Computed values

monoclinic HfO$_2$ (P2$_1$/c), Al substituting for Hf adjacent to Sn substituting for Hf / r²SCAN / association energy for Al$_{Hf}$[0] + Sn$_{Hf}$[0] → (Al$_{Hf}$–Sn$_{Hf}$)[0] (isolated defects minus complex) 0.05 eV / association energy for Al$_{Hf}$[1-] + Sn$_{Hf}$[0] → (Al$_{Hf}$–Sn$_{Hf}$)[1-] (isolated defects minus complex) 0.09 eV / association energy for Al$_{Hf}$[1-] + Sn$_{Hf}$[2-] → (Al$_{Hf}$–Sn$_{Hf}$)[3-] (isolated defects minus complex) 0.23 eV
ordered Hf$_{0.5}$Zr$_{0.5}$O$_2$ (Pc), Al substituting for Zr adjacent to Mg substituting for Hf, atomically ordered alloy / HSE (remark: the host may rearrange around Al_Zr–Mg_Hf(0); Al_Zr–Mg_Hf can rearrange into a lower defect; the host may rearrange around Mg_Hf(0)) / association energy for Al$_{Zr}$[0] + Mg$_{Hf}$[0] → (Al$_{Zr}$–Mg$_{Hf}$)[0] (isolated defects minus complex) 1.34 eV